r2SCAN+rVV10 run on wurtzite AlN containing 33.3 at.% scandium relative to total cations, (0001) film at +1% biaxial strain, one quasi-random Al32Sc16N48 cell, uniform polarization reversal through the layered hexagonal structure (remark: not checked against measurements) finished: activation barrier for ferroelectric switching = 166.7 meV per formula unit, energy of the switched state referenced to the as-built state, dopants staying on the same sites = 1.3 meV per formula unit
PBEsol run on Cl substituting for Si at the coincidence interface of C54 TiSi2(001) with Ru(0001), one solute atom per 0.79 nm², matched at 1:3 surface cells, rotated by 29.9°, Ru strained by 2% and 1.4%, with a the shortest axis and c the longest (remark: the same calculation in r2SCAN missed its lab check; an idealized interface, with no sites tried inside the Ru; a lower, rearranged form isn't counted; the conductor would break within itself first) finished: Rice-Wang strengthening energy per solute atom (positive = strengthening, negative = embrittling), solute remaining on the TiSi2 surface = -1.77 eV
RPBE//rev-vdW-DF2 run on reaction Ru(CH2CHCHCH2)(PhEt)* + O* → Ru(CH2CHCCH2)(PhEt)* + OH* on Ru(10-15), PhEt: ethylbenzene (remark: this method puts whole depositions too far uphill) finished: Δ_rE for separately adsorbed species = -0.69 eV
RPBE-D3//r2SCAN+rVV10 run on NbCl5 on clean Si(100)-p(2×2) with buckled dimers, coverage 0.85 per nm², intact (remark: the same calculation in r2SCAN+rVV10 missed its lab check; the gap nearly closes, so it's sensitive to the cell and method; at best metastable, as a reacted form is lower in r2SCAN+rVV10) finished: adsorption energy (negative if bound) = -1.71 eV
HSE06+rVV10 on r2SCAN+rVV10 geometries run on one Al atom on free-standing monolayer 1T-TiS2 with two S vacancies, one in each face and as close as they can be (remark: not checked against measurements; the empty opening is metastable; assumes that the spin changes freely) finished: penetration barrier through the sheet from the landing site = 1.52 eV
RPBE-D3//r2SCAN+rVV10 run on C2H6 on an initially clean (100) surface of Si0.5Ge0.5 with tilted (buckled) dimers in a p(2×2) arrangement, coverage 0.82 per nm², intact (remark: the same calculation in r2SCAN+rVV10 missed its lab check; one random arrangement of the alloy) finished: adsorption energy (negative if bound) = -0.24 eV
LAK on r2SCAN geometries run on amorphous InGaZnO4 of low density (5.24 g/cm³), Zn atom (bonded to 4 O; 3.86 Å from the defect) at interstitial H (charge +1; as a hydroxyl; nearest metals Zn at 2.4 Å, Zn at 2.5 Å, In at 2.7 Å, Ga at 3.5 Å and In at 3.6 Å) (remark: such values missed their lab check; a learned potential made the glass) finished: ⁶⁷Zn quadrupolar coupling constant C_Q = 32.6 MHz
r2SCAN ΔSCF on r2SCAN+rVV10 geometries run on 4H-SiC(0001), with one H on each top Si atom, surface Si atom (bonded to 3 C, and to O of the adsorbate; 0.1 Å below the adsorbate-free surface's top heavy atom) beside reacted RuO4 (split into ORu (on C and Si) and 3 × OH (with H from the slab, on Si)), coverage 1.02 per nm² (remark: its lab check passed, but had no case like this; other products may be lower) finished: Si 2p3/2 binding energy (referenced to the vacuum level of the adsorbate-free surface, calibrated to one measured line) = 106.23 eV, ΔBE(Si 2p3/2) vs. the substrate peak = 0.60 eV, Si 2p3/2 XPS shift due to initial-state effects, measured from the substrate's own peak = 0.30 eV, final-state relaxation term in BE(Si 2p3/2) − BE(substrate Si 2p3/2) = 0.30 eV
r²SCAN run on t-phase ZrO2 (space group P42/nmc) with 6.25 cation% Ge, clamped to the polar phase's (111) plane at -3% biaxial strain, in its own lowest orientation, one quasi-random Zr30Ge2O64 cell (remark: not checked against measurements; the tetragonal cell is distorted, and is tetragonal only on average) finished: pseudocubic lattice parameter, shortest axis = 5.070 Å, intermediate pseudocubic lattice parameter = 5.078 Å, length of the longest pseudocubic cell edge = 5.288 Å
r2SCAN+rVV10 run on rs-Al0.67Sc0.33N doped with 4.17 cation% Ti and 4.17 anion% C, stress-free, one quasi-random Al30Sc16Ti2C2N46 cell finished: Q_Bader(Al), mean = 2.52 e, Q_Bader(Sc), mean = 1.89 e, Q_Bader(Ti), mean = 2.00 e, Q_Bader(N), mean = -2.28 e, Q_Bader(C), mean = -2.52 e
HSE06 on r2SCAN geometries run on amorphous oxide of Ga and Zn in the atomic ratio 1:5, Zn atom (neighbours O at 1.93, 2.05, 2.12 and 2.13 Å; H at 1.70 Å; nearest metal Zn at 3.04 Å; 1.7 Å from the defect) at interstitial H (charge 0; as H on metal; nearest metals Zn at 1.7 Å, Zn at 1.7 Å, Ga at 2.9 Å, Zn at 3.0 Å and Zn at 3.1 Å) (remark: a learned potential made the glass; the structure isn't a minimum in HSE06; the isotropic part lacks core polarization; this form is never the stable one in HSE06) finished: a_iso(⁶⁷Zn) = -52.4 MHz, smallest-magnitude ⁶⁷Zn A-tensor principal component = -33.1 MHz, zinc-67 principal hyperfine parameter A of intermediate magnitude = -53.6 MHz, largest-magnitude principal value of the ⁶⁷Zn hyperfine tensor = -70.4 MHz
LC-ωPBE-D3(BJ)/SMD//B3LYP-D4 with no outer waters and a literature proton hydration energy run on [HfCl3(OH)3]2- + Cl- + H+ = [HfCl4(OH)2]2- + H2O (aqueous) (remark: not checked against measurements, and ωB97M-V/SMD's mean absolute error on binding constants is 8.1 log units) finished: decimal logarithm of the equilibrium constant K at 25 °C = 11.5
r2SCAN+rVV10 run on amorphous HfO2 with 6.7 OH/nm², reaction O-H* + HfCp2Me2 → O-Hf(C5H5)2Me* + CH4 (HfCp2Me2 = bis(cyclopentadienyl)dimethylhafnium) at a full inhibitor layer of bis(dimethylamino)dimethylsilane (bound by SiMe2(NMe2)2 + H* → SiC4H12N* + C2H7N; 1.7 per nm²), 1.19 nm² cell (remark: not checked against measurements; one patch of a glass that a learned potential made) finished: apparent activation energy relative to the separated reactants = 1.46 eV, reaction barrier from the adsorbed state = 2.08 eV, change in transition-state energy on inhibition, inhibited minus uninhibited, most favourable site on each surface = 1.90 eV, ΔE_r for forming the adsorbed products from the non-interacting reactants = -0.50 eV, E(separated products) − E(separated reactants) = -0.61 eV
RPBE run on B2 BeCu (remark: not checked against measurements) finished: electron-phonon mass enhancement parameter λ = 0.341, transport lambda from the Eliashberg transport spectral function, 2∫α²_trF(ω)/ω dω = 0.374, ω_log = 27.4 meV
r2SCAN+rVV10 run on wurtzite Ga0.75Sc0.25N with La on 12.5% of the cation sites, stress-free, one quasi-random Ga30Sc12La6N48 cell, uniform polarization reversal through the layered hexagonal structure (remark: this method missed its lab check; real films switch at far lower fields) finished: E_c,int from the path's maximum slope, forward direction = 21.2 MV/cm, E_c,int from the path's maximum slope, backward direction = 22.4 MV/cm
r2SCAN on r2SCAN+rVV10 geometries run on clean TiN(100) surface, C atom (bonded to 2 O and C, and to N of the surface) of intact adsorbed tBuCOOH, coverage 0.86 per nm² (remark: at best metastable, as a reacted form is lower; the hole is probably overscreened in this small cell) finished: Bader charge on C in the core-hole state, including the charge of the hole = 0.21 e, screening electrons gained by the adsorbate with the core hole (Bader count, which overstates charge transfer) = 0.95